Simulation summary

HfZrO4 (Pc), La on Zr's site next to Ta on Hf's site, an ordered alloy / PBE0 (remark: the host may rearrange around La_Zr–Ta_Hf(+2)) / trap level E_t − E_v (+/2+): 0.79 eV
Cs1 F6 Ni2 (110) surface (Fd-3m), terminated by half a layer of F, with CsNiF2 beneath / r2SCAN / work function: 6.61 eV
zinc orthosilicate-III (Pnma), Al on the Si site / r²SCAN with HSE06 band edges (remark: further charges may be stable) / E_ZPL (electron capture, initial charge 0): 2.78 eV / Franck–Condon shift for electron capture at charge 0: 1.19 eV / mean phonon energy of the q → q − 1 electron-capture transition with q = 0: 57 meV / Huang–Rhys factor S (lower bound, electron capture, q = 0): 21.0 / classical energy barrier to non-radiative electron capture by the defect in charge state 0: 0.53 eV / peak photon energy emitted if electron capture by the 0 charge state is radiative: 1.59 eV
Bi2 Pd4 Sb2 Zr3 (101) surface (I-42m), terminated by half a layer of Bi, with Pd beneath, from the bulk band edges / r2SCAN / IP: 4.34 eV